Computed values

H transfer to the surface (Si2H6* → SiH3SiH2* + H*) on the Si-terminated Mo3Si(110) slab with a preadsorbed Cl layer of 8.9 atoms nm⁻², slab cell with a surface area of 1.35 nm²; harmonic transition-state theory on rev-vdW-DF2 (remark: this method missed its lab check on clean surfaces' barriers; an adsorbed state may be short-lived; the layer rearranges into a higher form than its reference, and a lower one may exist; no saddle, and the path may rise further); log10 of the forward rate constant in s⁻¹ (200 °C): -0.5; log10 of the forward rate constant in s⁻¹ (300 °C): 1.3; log10 of the forward rate constant in s⁻¹ (400 °C): 2.6
elementary step *CH2N → *CH2 + *N over Sc/Si-terminated ScSi(010) (lattice parameters ordered c < a < b); harmonic transition-state theory on RPBE//rev-vdW-DF2; log10 of the forward rate constant in s⁻¹ (200 °C): -2.1; log10 of the forward rate constant in s⁻¹ (300 °C): 0.5; log10 of the forward rate constant in s⁻¹ (400 °C): 2.3; log10 of the backward rate constant in s⁻¹ (300 °C, per site at unit coverages): 3.4
the reaction Si2Cl6* → 2 SiCl3* on Si-terminated NbSi2(10-12) precovered with 13.7 F per nm², 1.53 nm² cell; harmonic transition-state theory on optB88-vdW//rev-vdW-DF2 (remark: the same calculation in rev-vdW-DF2 missed its lab check on clean surfaces' barriers; the surface itself rearranges; the barrier may be too high, as the path starts above the reactants' lowest state; the layer rearranges into a higher form than its reference, and a lower one may exist; may include a further rebuilding of the surface; no saddle, and the path may rise further; may be too fast, as any rise to the separated fragments isn't counted); log10 of the forward rate constant in s⁻¹ (200 °C): -20.9; log10 of the forward rate constant in s⁻¹ (300 °C): -14.8; log10 of the forward rate constant in s⁻¹ (400 °C): -10.6
the reaction POF3* → PF2O* + F* on Rh(100); harmonic transition-state theory on RPBE//rev-vdW-DF2 (remark: the reactant is unbound in this method, so this means little); log10 of the forward rate constant in s⁻¹ (200 °C): 10.5; log10 of the forward rate constant in s⁻¹ (300 °C): 11.0; log10 of the forward rate constant in s⁻¹ (400 °C): 11.3
elementary step Ir(CH2CHCH2)(CO)3* → Ir(CH2CHCH)(CO)3* + H* on O-covered Ir(211) with 7.7 preadsorbed O atoms per nm², slab cell with a surface area of 1.82 nm²; harmonic transition-state theory on optB88-vdW//rev-vdW-DF2 (remark: the same calculation in rev-vdW-DF2 missed its lab check on clean surfaces' barriers; an adsorbed state may be short-lived; it may split as it lands; a lower path, on which other bonds change too, may exist; the path may rise further; only an estimate, as no saddle converged; may be too fast, as any rise to the separated fragments isn't counted); log10 of the forward rate constant in s⁻¹ (200 °C): 3.1; log10 of the forward rate constant in s⁻¹ (300 °C): 4.8; log10 of the forward rate constant in s⁻¹ (400 °C): 5.9
decomposition of adsorbed HCOOH to adsorbed HCO and adsorbed OH on Ru(0001) with 11.8 preadsorbed F atoms per nm², slab cell with a surface area of 1.02 nm²; harmonic transition-state theory on RPBE//rev-vdW-DF2 (remark: the barrier may be too high, as the path starts above the reactants' lowest state); log10 of the forward rate constant in s⁻¹ (200 °C): -15.6; log10 of the forward rate constant in s⁻¹ (300 °C): -10.8; log10 of the forward rate constant in s⁻¹ (400 °C): -7.4; log10 of the backward rate constant in s⁻¹ (300 °C, per site at unit coverages): 10.1; log10 of the reaction probability per collision from the gas (300 °C, if the layer doesn't block it): -24.1
reaction Al(Me-amd)I2* → AlI2* + Me-amd* on Al/Cu-terminated θ-CuAl2(101), Me-amd: N,N'-dimethylacetamidinate; harmonic transition-state theory on rev-vdW-DF2 (remark: this method missed its lab check on barriers); log10 of the forward rate constant in s⁻¹ (200 °C): 9.0; log10 of the forward rate constant in s⁻¹ (300 °C): 9.8; log10 of the forward rate constant in s⁻¹ (400 °C): 10.4; log10 of the reaction probability per collision from the gas (300 °C): 0.0
reaction HfHCpCl* → HfCpCl* + H* on Hf/N-terminated HfN(100); harmonic transition-state theory on optB88-vdW//rev-vdW-DF2 (remark: the same calculation in rev-vdW-DF2 missed its lab check on barriers); log10 of the forward rate constant in s⁻¹ (200 °C): 3.3; log10 of the forward rate constant in s⁻¹ (300 °C): 5.1; log10 of the forward rate constant in s⁻¹ (400 °C): 6.3; log10 of the backward rate constant in s⁻¹ (300 °C, per site at unit coverages): 9.5
(CH3)3CNH2* → (CH3)3CNH* + H* on EtCp-precovered Mo(110) (2.3 EtCp/nm²), slab cell with a surface area of 1.75 nm²; harmonic transition-state theory on optB88-vdW//rev-vdW-DF2 (remark: the same calculation in rev-vdW-DF2 missed its lab check on clean surfaces' barriers; may be too fast, as any rise to the separated fragments isn't counted); log10 of the forward rate constant in s⁻¹ (200 °C): 6.1; log10 of the forward rate constant in s⁻¹ (300 °C): 7.2; log10 of the forward rate constant in s⁻¹ (400 °C): 8.1
bond scission of adsorbed H2O2 that gives OOH* and H* on cobalt (0001); harmonic transition-state theory on rev-vdW-DF2 (remark: this method missed its lab check on barriers; only an estimate, as no saddle converged; a reactant or product has no intact minimum; further bonds break past the saddle); log10 of the forward rate constant in s⁻¹ (200 °C): 7.2; log10 of the forward rate constant in s⁻¹ (300 °C): 8.2; log10 of the forward rate constant in s⁻¹ (400 °C): 8.9; log10 of the reaction probability per collision from the gas (300 °C): -2.4
reaction Ti(N(CH3)2)2Cl2* + H* → Ti(N(CH3)2)2Cl* + HCl* on Si/Ti-terminated C54-TiSi2(131) (axes a < b < c); harmonic transition-state theory on r2SCAN+rVV10//rev-vdW-DF2 (remark: the same calculation in rev-vdW-DF2 missed its lab check on barriers; a reactant or product has no intact minimum); log10 of the forward rate constant in s⁻¹ (200 °C, per site at unit coverages): -2.6; log10 of the forward rate constant in s⁻¹ (300 °C, per site at unit coverages): 0.5; log10 of the forward rate constant in s⁻¹ (400 °C, per site at unit coverages): 2.6
Si3H8* → SiH3SiH2SiH2* + H* step on Si-terminated NiSi2(111) at a CO precoverage of 7.8 nm⁻², slab cell with a surface area of 1.15 nm²; harmonic transition-state theory on r2SCAN+rVV10//rev-vdW-DF2 (remark: the same calculation in rev-vdW-DF2 missed its lab check on clean surfaces' barriers; the surface itself rearranges; the layer rearranges into a lower form than its reference; an adsorbed state may be short-lived; the layer has a lower arrangement that the search missed; counts from the reactant's rearranged layer; the top may be too high, as its layer is in a higher form than the reactant's; the layer is metastable); log10 of the forward rate constant in s⁻¹ (200 °C): 4.1; log10 of the forward rate constant in s⁻¹ (300 °C): 5.3; log10 of the forward rate constant in s⁻¹ (400 °C): 6.2
the reaction SiH3N(CH3)2* → SiH2N(CH3)2* + H* on Si-terminated TaSi2(10-12) precovered with 7.9 CH3 per nm², 1.53 nm² cell; harmonic transition-state theory on optB88-vdW//rev-vdW-DF2 (remark: the same calculation in rev-vdW-DF2 missed its lab check on clean surfaces' barriers; the surface itself rearranges; an adsorbed state may be short-lived; it may split as it lands; the layer has a lower arrangement that the search missed; may be too fast, as any rise to the separated fragments isn't counted); log10 of the forward rate constant in s⁻¹ (200 °C): -1.7; log10 of the forward rate constant in s⁻¹ (300 °C): 0.3; log10 of the forward rate constant in s⁻¹ (400 °C): 1.6
the reaction Al(CH2CHCH2)Cl* → AlCl* + CH2CHCH2* on Al-terminated Ni2Al3(10-11); harmonic transition-state theory on r2SCAN+rVV10//rev-vdW-DF2 (remark: the same calculation in rev-vdW-DF2 missed its lab check on barriers); log10 of the forward rate constant in s⁻¹ (200 °C): 4.7; log10 of the forward rate constant in s⁻¹ (300 °C): 6.4; log10 of the forward rate constant in s⁻¹ (400 °C): 7.5; log10 of the backward rate constant in s⁻¹ (300 °C, per site at unit coverages): 3.7
surface reaction Co(tmeda)Cl2(a) + SiH3(a) → Co(tmeda)Cl(a) + SiH3Cl(a) on a slab of Co/Si-terminated CoSi2(110), tmeda: tetramethylethylenediamine; harmonic transition-state theory on rev-vdW-DF2 (remark: this method missed its lab check on barriers; only an estimate, as no saddle converged; further bonds break past the saddle); log10 of the forward rate constant in s⁻¹ (200 °C, per site at unit coverages): 6.1; log10 of the forward rate constant in s⁻¹ (300 °C, per site at unit coverages): 7.4; log10 of the forward rate constant in s⁻¹ (400 °C, per site at unit coverages): 8.3; log10 of the backward rate constant in s⁻¹ (300 °C, per site at unit coverages): 8.7
the reaction AlH(CH3)2* → AlH(CH3)* + CH3* on Al-terminated γ-TiAl(110) precovered with 3.7 CH3CH(CH3)O per nm², 1.37 nm² cell; harmonic transition-state theory on RPBE//rev-vdW-DF2 (remark: an adsorbed state may be short-lived; the layer rearranges into a higher form than its reference, and a lower one may exist; the search may have missed a lower arrangement of the layer; the barrier may be far too high, as the top wasn't joined to the reactant; no saddle, as the path falls straight to the products; further bonds break past the saddle); log10 of the forward rate constant in s⁻¹ (200 °C): 2.1; log10 of the forward rate constant in s⁻¹ (300 °C): 3.9; log10 of the forward rate constant in s⁻¹ (400 °C): 5.2
reaction Pt(CH3)3(Cp)* → Pt(cyclo[CCHCHCHCH])(CH3)3* + H* on Si-terminated PtSi(011) (axes b < a < c) precovered with 3.8 CH3 per nm², slab cell with a surface area of 1.58 nm²; harmonic transition-state theory on optB88-vdW//rev-vdW-DF2 (remark: the same calculation in rev-vdW-DF2 missed its lab check on clean surfaces' barriers; may be too fast, as any rise to the separated fragments isn't counted); log10 of the forward rate constant in s⁻¹ (200 °C): 3.7; log10 of the forward rate constant in s⁻¹ (300 °C): 5.5; log10 of the forward rate constant in s⁻¹ (400 °C): 6.8; log10 of the reaction probability per collision from the gas (300 °C, if the layer doesn't block it): -0.1
decomposition of SiCl3F* into SiCl3* and F* over Ni/Si-terminated NiSi(010) (lattice constants ordered b < a < c); harmonic transition-state theory on optB88-vdW//rev-vdW-DF2 (remark: the same calculation in rev-vdW-DF2 missed its lab check on barriers; only an estimate, as no saddle converged); log10 of the forward rate constant in s⁻¹ (200 °C): 8.0; log10 of the forward rate constant in s⁻¹ (300 °C): 8.7; log10 of the forward rate constant in s⁻¹ (400 °C): 9.2; log10 of the backward rate constant in s⁻¹ (300 °C, per site at unit coverages): 0.3; log10 of the reaction probability per collision from the gas (300 °C): -3.5
reaction Ni(tmeda)Cl* → Ni(tmeda)* + Cl* on Al-terminated NiAl(100), tmeda: tetramethylethylenediamine; harmonic transition-state theory on r2SCAN+rVV10//rev-vdW-DF2 (remark: the same calculation in rev-vdW-DF2 missed its lab check on barriers); log10 of the forward rate constant in s⁻¹ (200 °C): 10.1; log10 of the forward rate constant in s⁻¹ (300 °C): 10.5; log10 of the forward rate constant in s⁻¹ (400 °C): 10.8; log10 of the backward rate constant in s⁻¹ (300 °C, per site at unit coverages): 10.1
reaction Co(tmeda)Cl2* → Co(CH3N(CH2)CH2CH2N(CH3)CH3)Cl2* + H* on Co/Si-terminated CoSi(100) precovered with 6.4 Cl per nm², 1.56 nm² cell, tmeda: tetramethylethylenediamine; harmonic transition-state theory on optB88-vdW//rev-vdW-DF2 (remark: the same calculation in rev-vdW-DF2 missed its lab check on clean surfaces' barriers; the barrier may be too low, as DFT didn't follow the whole path; may be too fast, as any rise to the separated fragments isn't counted); log10 of the forward rate constant in s⁻¹ (200 °C): 0.3; log10 of the forward rate constant in s⁻¹ (300 °C): 2.7; log10 of the forward rate constant in s⁻¹ (400 °C): 4.3
reaction HfF4* + SiH3* → HfF3* + SiH3F* on Si-terminated HfSi(210) (axes b < c < a); harmonic transition-state theory on RPBE//rev-vdW-DF2; log10 of the forward rate constant in s⁻¹ (200 °C, per site at unit coverages): 3.1; log10 of the forward rate constant in s⁻¹ (300 °C, per site at unit coverages): 4.8; log10 of the forward rate constant in s⁻¹ (400 °C, per site at unit coverages): 6.1; log10 of the backward rate constant in s⁻¹ (300 °C, per site at unit coverages): 8.2
the reaction MoCpN* + H* → MoN* + CpH* on Mo/N-terminated β-Mo2N(001); harmonic transition-state theory on rev-vdW-DF2 (remark: this method missed its lab check on barriers; only an estimate, as no saddle converged); log10 of the forward rate constant in s⁻¹ (200 °C, per site at unit coverages): -17.7; log10 of the forward rate constant in s⁻¹ (300 °C, per site at unit coverages): -12.5; log10 of the forward rate constant in s⁻¹ (400 °C, per site at unit coverages): -8.9; log10 of the backward rate constant in s⁻¹ (300 °C, per site at unit coverages): -5.8
ε-TaN(10$\bar{1}$1) surface reaction N$_{2}$H$_{4}$(ad) + I(ad) → NH$_{2}$NH(ad) + HI(ad) (N termination); harmonic transition-state theory on RPBE//rev-vdW-DF2; log10 of the forward rate constant in s⁻¹ (200 °C, per site at unit coverages): -3.0; log10 of the forward rate constant in s⁻¹ (300 °C, per site at unit coverages): -0.2; log10 of the forward rate constant in s⁻¹ (400 °C, per site at unit coverages): 1.8; log10 of the backward rate constant in s⁻¹ (300 °C, per site at unit coverages): 8.4
dissociation of SiH3N(CH3)2* into SiH2N(CH3)2* and H* on the Si-terminated (112) surface of tetragonal MoSi2 precovered with 16.9 Si/nm², slab cell with a surface area of 1.24 nm²; harmonic transition-state theory on r2SCAN+rVV10//rev-vdW-DF2 (remark: the same calculation in rev-vdW-DF2 missed its lab check on clean surfaces' barriers; the surface itself rearranges; the layer has a lower arrangement that the search missed; the layer rearranges into a lower form than its reference; may be too fast, as any rise to the separated fragments isn't counted); log10 of the forward rate constant in s⁻¹ (200 °C): 1.0; log10 of the forward rate constant in s⁻¹ (300 °C): 2.9; log10 of the forward rate constant in s⁻¹ (400 °C): 4.2
reaction Ni(CH2CHCH2)(Cp)* + H* → Ni(Cp)* + CH3CHCH2* on Ni-terminated δ-Ni2Si(100) (axes b < a < c); harmonic transition-state theory on r2SCAN+rVV10//rev-vdW-DF2 (remark: the same calculation in rev-vdW-DF2 missed its lab check on barriers; an adsorbate's ring lies on the surface, and has nearly left its metal; only an estimate, as no saddle converged); log10 of the forward rate constant in s⁻¹ (200 °C, per site at unit coverages): 4.5; log10 of the forward rate constant in s⁻¹ (300 °C, per site at unit coverages): 6.0; log10 of the forward rate constant in s⁻¹ (400 °C, per site at unit coverages): 7.1
reaction AlI3* → AlI2* + I* on Al/Sc-terminated Al3Sc(111) precovered with 2.5 (MeCp) per nm², slab cell with a surface area of 2.03 nm²; harmonic transition-state theory on RPBE//rev-vdW-DF2 (remark: the surface itself rearranges; it may split as it lands; may include a further rebuilding of the surface; may be too fast, as any rise to the separated fragments isn't counted; the reactant is unbound in this method, so this means little); log10 of the forward rate constant in s⁻¹ (200 °C): 11.6; log10 of the forward rate constant in s⁻¹ (300 °C): 11.7; log10 of the forward rate constant in s⁻¹ (400 °C): 11.8
reaction H2* → 2 H* on Ru/Si-terminated CsCl-type RuSi(110) precovered with 6.2 P per nm², slab cell with a surface area of 0.97 nm²; harmonic transition-state theory on optB88-vdW//rev-vdW-DF2 (remark: the same calculation in rev-vdW-DF2 missed its lab check on clean surfaces' barriers); log10 of the forward rate constant in s⁻¹ (200 °C): 2.7; log10 of the forward rate constant in s⁻¹ (300 °C): 4.1; log10 of the forward rate constant in s⁻¹ (400 °C): 5.1; log10 of the backward rate constant in s⁻¹ (300 °C, per site at unit coverages): 7.4; log10 of the reaction probability per collision from the gas (300 °C): -7.4
cyclo[CCHCH2CH2CHCHCH2CH](ads) + O(ads) → cyclo[CCH2CH2CHCCHCH2CH](ads) + OH(ads) on Pt(111); harmonic transition-state theory on optB88-vdW//rev-vdW-DF2 (remark: the same calculation in rev-vdW-DF2 missed its lab check on barriers); log10 of the forward rate constant in s⁻¹ (200 °C, per site at unit coverages): 0.0; log10 of the forward rate constant in s⁻¹ (300 °C, per site at unit coverages): 2.3; log10 of the forward rate constant in s⁻¹ (400 °C, per site at unit coverages): 3.9; log10 of the backward rate constant in s⁻¹ (300 °C, per site at unit coverages): 0.3